formula, symmetry, system, theory, remark, result
Cl substituting for Al at the (211) twin boundary in θ-CuAl2, -, "substituting on the most open Al site, one solute atom per 0.74 nm²", r2SCAN meta-GGA, not checked against measurements; the solute relaxes over 1 Å off that site, segregation energy relative to a substitutional site in bulk CuAl2 (negative = favorable segregation) -0.69 eV
amorphous In-Ga-Zn-O (In:Ga:Zn = 3:1:1), -, "O atom (neighbours Zn at 1.95 Å (which has 4 O), In at 2.04 Å (4 O), In at 2.11 Å (6 O); 3.3 Å from the defect) at an O vacancy (charge +1; the missing O was bonded to 2 In and 1 Ga; nearest metals Ga at 1.8 Å, In at 2.0 Å, In at 2.9 Å, In at 3.3 Å and Zn at 3.3 Å)", HSE06 on r²SCAN geometries, not checked against measurements; a learned potential made the glass; this form is never the stable one in HSE06, isotropic ¹⁷O hyperfine constant a_iso -36.9 MHz; smallest-magnitude principal value of the ¹⁷O hyperfine tensor -28.5 MHz; oxygen-17 principal hyperfine parameter A of intermediate magnitude -28.6 MHz; ¹⁷O hyperfine coupling Azz (largest-magnitude principal value) -53.5 MHz
beta-gallium sesquioxide, -, "Br substituting for O (Br_O), in its lowest form at each charge", DD-r²SCAN, not checked against measurements, "relaxation volume of the defect with charge +1, electron chemical potential at the VBM 13.2 Å3; relaxation volume for q = +1, EF at the CBM 20.4 Å3; linear strain dependence of the formation energy under in-plane biaxial tension on (001), defect charge +1, Fermi level pinned at the valence band edge -148 meV/%; strain sensitivity of the charged-state formation energy at the VBM, q = +1, uniaxial tensile stress along [100], signed per unit tensile strain -21 meV/%"
"fluorinated α-Al2O3(0001) surface bearing 15.3 bridging F/nm², after 2.9 O/nm² were each substituted by 2 F", -, 1.37 nm² cell, r²SCAN+rVV10, "a rebuilt layer, which a real surface needn't reach; from a provisional projection", mean ICOHP of the intact back bonds to F before the modification (lifted surface Al bonded to 2 F of the added atoms) -5.74 eV; mean ICOHP of the intact back bonds to F after the modification (lifted surface Al bonded to 2 F of the added atoms) -5.18 eV
zincblende aluminum monophosphide, "F-43m, No. 216", "Ge substituting for P (Ge_P), charge -1, no free-carrier scattering, 1e20 defects/cm³", HSE06 (partly with r²SCAN force constants) + T-matrix and Boltzmann transport, the same calculation in r2SCAN missed its lab check on dopants that give free carriers; the defect's scattering is probably a little low, lattice thermal conductivity κL at 200 K 83.8 W m-1 K-1; lattice thermal conductivity κL at 400 K 44.8 W m-1 K-1; lattice thermal conductivity κL at 600 K 31.1 W m-1 K-1
"Si0.5Ge0.5(100)-(2×1), with one F on each dimer atom", -, "etch step (*Si)SiF3 → *SiF + SiF2(g) (SiF2 leaving; once the site has reacted with 2 F2), at a site where one Si atom starts bonded to F at 1.56, F at 1.59, F at 1.60, Si at 2.34 Å, 1.22 nm² cell", rev-vdW-DF2//r²SCAN+rVV10, r2SCAN+rVV10 missed its lab check on desorption; one random arrangement of the alloy, energy change of reaction through to fully separated products 2.09 eV
clean anatase TiO2(101), -, "etch step HCl(g) → Cl (on 1 Ti) + H (on 1 O) (HCl splitting its H-Cl bond, starting over Ti and O), 1.16 nm² cell", r²SCAN+rVV10, -, "ΔE_ZPE for the barrier measured from the adsorbed state -0.05 eV; ZPE(TS) − ZPE(separated reactants) 0.00 eV; ΔZPE_ads (before reaction) 0.05 eV; zero-point energy correction to the reaction energy, from separated reactants to product 0.12 eV"
CH2C(OH)CHCO adsorbed on Ni(111), -, -, RPBE//rev-vdW-DF2, the same calculation in rev-vdW-DF2 missed its lab check, "E_ads (negative if bound) -0.75 eV; ΔE_form with CH4, H2O and H2 gases as the energy reference 6.76 eV"
"reaction GeH3-OH + HF + H3O⁺ (Ge–O cleavage, aq)", -, "3 further explicit waters, etchant at 1 mol/L, its parts already together, associative path", DLPNO-CCSD(T)/CBS//B3LYP-D4 plus ωB97M-V/SMD solvation, this method missed its lab check, "ΔG(separated reactants → reactant complex) at 25 °C 13.7 kJ/mol; Gibbs free energy of the intermediate (adduct) relative to the separated reactants at 25 °C 11.8 kJ/mol; relative free energy of TS2 at 25 °C (Ge-O cleavage, separated reactants taken as zero) 9.7 kJ/mol; Gibbs free energy of the product complex relative to the separated reactants at 25 °C -1.1 kJ/mol"
Si_Hf defect in a free-standing 1T-HfS2 monolayer, -, -, rev-vdW-DF2, -, equilibrium charge state at midgap 0.00 e
germanium, -, "C–H complex (C_Ge–H_i), at the measured lattice, charge -1, C3v symmetry, local vibrational mode: the 4th highest of 4", r2SCAN meta-GGA, -, harmonic vibrational wavenumber 405 1/cm; harmonic frequency with the defect's H replaced by D 392 1/cm; harmonic vibrational wavenumber after ¹²C → ¹³C isotopic substitution of the defect's C 391 1/cm
aqueous species Ga(C2H3N)(H2O)5³⁺, -, "octahedral, singlet, ligand bound by 1 N; ligand, in any protonation state: acetonitrile", ωB97M-V/SMD//B3LYP-D4 with no outer waters, -, HOMO level -13.043 eV; lowest unoccupied molecular orbital (LUMO) energy (state may be diffuse) 0.113 eV; continuum-model energy of solvation -1839.6 kJ/mol; dipole moment (origin at the center of mass) 6.69 D
(CH3)3CNH2* → CH3C(CH2)(CH3)NH2* + H* on Ir(111) already carrying 11.6 × 10¹⁴ F adatoms/cm², -, 1.03 nm² cell, harmonic transition-state theory on rev-vdW-DF2, "this method missed its lab check on clean surfaces' barriers; any barrier to entering the layer is left out; may be too fast, as any rise to the separated fragments isn't counted", "log10 of the reactive sticking coefficient at 300 °C, neglecting site blocking by the layer 0.0"
underdense amorphous InGaZnO4 of density 4.75 g/cm³, -, "Zn atom (bonded to 4 O at 1.93 to 2.08 Å), defect-free, quenched sample 1", r²SCAN with semicore states, such values missed their lab check; a learned potential made the glass, electric quadrupole interaction constant C_Q(⁶⁷Zn) 23.2 MHz
a-SiO2 slab with 4.1 surface OH per nm², -, "reaction O-H* + HfCp(NMe2)3 → O-Hf(C5H5)(NMe2)2* + HNMe2 (HfCp(NMe2)3 = (cyclopentadienyl)tris(dimethylamido)hafnium) at a full inhibitor layer of butyl(dimethylamino)dimethylsilane (bound by SiMe2(nBu)(NMe2) + H* → SiC6H15* + C2H7N; 2.1 per nm²), less one molecule per cell,, 1.45 nm² cell, gas at 10 Pa", transition-state theory on rev-vdW-DF2//r²SCAN+rVV10, not checked against measurements; an unconfirmed saddle; one patch of a glass that a learned potential made; the slab has a lower form; with estimated vibrations, "log10 of the net rate per site in s⁻¹ at 150 °C, ignoring competing reactions 4.1; log10 of the net rate per site in s⁻¹ at 250 °C, ignoring competing reactions 3.8; log10 of the net rate per site in s⁻¹ at 350 °C, ignoring competing reactions 2.9"
reaction Ta(N(CH3)2)2(NH)* → Ta(HN(CH3)2)(N(CH3)2)N* on N-terminated ε-TaN(10-11), -, -, optB88-vdW//rev-vdW-DF2, the same calculation in rev-vdW-DF2 missed its lab check, activation energy from the adsorbed reactant 1.66 eV
zirconium, "P63/mmc, No. 194", interstitial Si diffusion, PBEsol on r²SCAN geometries, not checked against measurements; activation energies built on it missed their lab check, activation energy for migration within the (001) plane 0.40 eV; activation energy for migration in three dimensions 0.65 eV
Na-Al co-doped wurtzite ZnO with 8.33% Na and 8.33% Al on the cation sites, -, "stress-free, one quasi-random Zn40Na4Al4O48 cell, single domain", r²SCAN+rVV10, -, "electronic (clamped-ion) part of the piezoelectric coefficient e33 -0.56 C m⁻²; e33, ionic part 1.89 C m⁻²; C33 (clamped-ion) 300 GPa"
CCHO* → CCO* + H* on Mo(111), -, -, harmonic transition-state theory on RPBE//rev-vdW-DF2, -, "decadic logarithm of the forward rate coefficient in s⁻¹ at 200 °C 8.1; decadic logarithm of the forward rate coefficient in s⁻¹ at 300 °C 9.0; decadic logarithm of the forward rate coefficient in s⁻¹ at 400 °C 9.7; log10 of the reverse rate constant in s⁻¹ at 300 °C, per site at unit coverages 5.1"
the reaction SiH2I* → SiHI* + H* on Si-terminated NbSi2(10-12), -, -, harmonic transition-state theory on optB88-vdW//rev-vdW-DF2, the same calculation in rev-vdW-DF2 missed its lab check on barriers; a bond is so stretched that an adsorbate may be little more than its pieces; further bonds break past the saddle, decadic logarithm of the forward rate coefficient in s⁻¹ at 200 °C 10.8; decadic logarithm of the forward rate coefficient in s⁻¹ at 300 °C 11.2; decadic logarithm of the forward rate coefficient in s⁻¹ at 400 °C 11.4
amorphous In-Ga-Zn-O (In:Ga:Zn = 4:2:3), -, "O atom (bonded to 2 In and 1 Ga at 1.88 to 2.26 Å), defect-free, quenched sample 6", HSE06 on r²SCAN geometries, such values missed their lab check; a learned potential made the glass, ¹⁷O quadrupole coupling constant (C_Q) 3.64 MHz
glassy Si3N4, -, one Ne atom, PBE0-D3(BJ) on r²SCAN+rVV10 geometries, "not checked against measurements; a learned potential made the glass; in some cells the top is approximate, as no saddle converged", "median permeation barrier over 5 cells (highest point on the lowest-barrier path through the glass, relative to the free gas) 4.49 eV; median diffusion barrier over 5 cells (highest point on the lowest-barrier path through the glass, relative to the lowest-energy site) 4.10 eV"
"free-standing Hf0.5Zr0.5O2 slab (parent phase: monoclinic P21/c, orientation: (011), cation layers: 8)", -, "Hf and Zr in alternate planes, with 3 × (O replaced by NH) on each face per 38 Å² cell", r²SCAN+rVV10, not checked against measurements, in-plane surface stress τ in the direction of the 5.11 Å cell vector (positive in tension) -2.49 N/m; surface stress in the in-plane direction orthogonal to the 5.11 Å edge of the surface cell (positive values tensile) 2.07 N/m; unsigned shear surface stress along the cell's 5.11 Å side 0.65 N/m
gas-phase dissociation InMe2(dmae) → InMe2 + dmae, -, dmae: 2-dimethylaminoethoxo, B2GP-PLYP-D3(BJ)//ωB97X-D3(BJ), not checked against measurements, bond dissociation energy at 0 K 4.22 eV
"bare, unpassivated (001) surface of the monoclinic polymorph of HfO2", -, "C atom (bonded to 3 H and C) of intact adsorbed EtSH, coverage 0.95 per nm²", r²SCAN+rVV10, "the surface is metastable, as it has a lower form; at best metastable, as a reacted form is lower", "d(C–H) 1.09 angstrom; C-C bond distance 1.52 angstrom; height along the surface normal, measured from the adsorbate-free slab's topmost heavy atom 3.1 angstrom"
adsorbate-free Si(001)-(2×1), -, "reaction SiH2Cl2(g) → SiHCl2* + H* (dissociative adsorption) at facing atoms of two dimer rows (bare Si and bare Si), 2.36 nm² cell", r²SCAN+rVV10, "a state with two lone dangling bonds may have a lower, spin-polarized form", Si-Si bond length of the newly formed bond in the product 2.32 angstrom; length of the newly formed H-Si bond in the product 1.49 angstrom
CHNH2 on (010)-oriented NiSi with a mixed Ni/Si terminating layer (crystal axes chosen so that b < a < c), -, -, r²SCAN+rVV10//rev-vdW-DF2, the same calculation in rev-vdW-DF2 missed its lab check, "ΔE_form with CH4, NH3 and H2 gases as the energy reference 0.36 eV"
SiGe (F-43m) with Sn on 6.25% of the Ge sites (1.5×10²¹ cm⁻³), -, "ordered alloy, periodic array of neutral dopants, at the undoped r2SCAN lattice, no spin-orbit coupling", LAK on r²SCAN geometries, not checked against measurements, "CB velocity ratio (doped/undoped, corrected for zone folding, at the EF expected for 1 e⁻ per dopant) 1; unfolded conduction-band spectral weight at the Fermi level expected for one electron per dopant 98 %; relative Sn weight in conduction-band states at the one-electron-per-dopant filling level 3.7 %; fraction of the conduction band on the replaced host atom prior to doping, at the filling level for one electron per dopant 3.3 %"
amorphous In-Ga-Zn-O (In:Ga:Zn = 2:1:2), -, "O vacancy (charge +1; the missing O was bonded to 2 In and 1 Zn; nearest metals In at 2.0 Å, In at 2.1 Å, Zn at 2.3 Å, Zn at 2.9 Å and Ga at 3.6 Å)", HSE06 hybrid DFT, not checked against measurements; a learned potential made the glass; it may ionize in a larger cell, "relative energy E_rel (zero at the mean of the two neighboring charge states, positive for a never-stable form) 0.06 eV"
SiO2 layer on Si0.75Ge0.25(001) strained to match silicon in-plane, -, "Si dangling bond (backed by two Si and one Ge, a model of the Pb1 centre) near the interface, 1.0 Å into the Si0.75Ge0.25 from interface 1, total charge 0, reaction: Si-H + H2O → Si-OH + H2", r2SCAN meta-GGA, one path at one site in one model; not checked against measurements, "EIS − [E(neutral passivated site) + E(H2O, gas)] -0.21 eV; relative energy of the transition structure (zero: neutral passivated defect alone + gaseous H2O) 1.86 eV"
the gas-phase reaction ScCl2(NMe2) → ScCl2 + NMe2, -, -, a collision-limit estimate on CCSD(T)//PBE0-D3(BJ), not checked against measurements, "maximum possible log10 k∞ at 200 °C, k∞ in s⁻¹ -23.5; maximum possible log10 k∞ at 300 °C, k∞ in s⁻¹ -16.1; maximum possible log10 k∞ at 400 °C, k∞ in s⁻¹ -10.8"
W(CO)6 on the bare ruthenium (0001) surface, -, "coverage 0.99 per nm², reacted: split into WC5O5 (on Ru) and CO (on Ru), 1 W-C bond opened", rev-vdW-DF2, the same calculation in r2SCAN+rVV10 missed its lab check; other products may be lower, E_ads for reactive adsorption from the gas phase (negative if exothermic) -3.90 eV